Simulation summary

- Ru2Be2Ga(001) slab [I4/mmm], slab: large: RPBE E_ads of CO (RPBE) -1.78 eV